We ran vdW-DF-cx on ordered Mg₀.₂₅Cd₀.₂₅Zn₀.₅S(11-20) surface (R3m, No. 160) (9.8 Å thin film) and found that its ionization energy is 5.9 eV. We ran rev-vdW-DF2 on a nanosheet of 2H-WTe₂ (4 layers thick) and found that its ionization energy is 4.8 eV. We ran r2SCAN meta-GGA on ordered AlP₀.₆Sb₀.₄(100) surface (I-4m2, No. 119) (8.1 Å thin film) and found that its ionization energy is 5.1 eV. When the (11-20) surface of InVC2 (R3m) (6.8 Å film) is calculated with DFT (PBEsol), the ionization energy is 4.1 eV. We ran DFT (PBEsol) on ordered MgS₀.₂₅Se₀.₇₅(11-20) surface (P-6m2, No. 187) (6.7 Å thin film) and found that its ionization energy is 5.6 eV. When rutile SnO₂(001) surface (P4₂/mnm, No. 136) (6.4 Å thin film) is calculated with HSE06@PBE, the ionization energy is 8.3 eV. In experiments on SnO2 (P42/mnm), the ionisation energy is 8.6 eV. When a sheet of InGaSe2 (P3m1) (3 layers) is calculated with r2SCAN+D3(BJ) (remark: doubtful), the ionization energy is 5.6 eV. When AlBAsSb(11-20) surface (R3m, No. 160) (7.8 Å thin film) is calculated with r2SCAN+D3(BJ), the ionization energy is 5.2 eV. We ran HSEsol on a (110) film of ZnS (about 10 Å thick) and found that its ionization energy is 6.8 eV. When the (010) surface of Ga3AlS6 (Cm) (7.3 Å film) is calculated with PBE+D3 (remark: doubtful: the cells may differ in a second way, such as a distortion that only some of them made, so their differences needn't come from the stated change), the ionization energy is 5.4 eV. We ran DFT (PBEsol) on triclinic RuP₄(001) surface (18.6 Å thin film) and found that its ionization energy is 5.1 eV. We ran r2SCAN meta-GGA on GeSi₃C₃Sn(11-20) surface (R3m, No. 160) (8.4 Å thin film) and found that its ionization energy is 4.6 eV.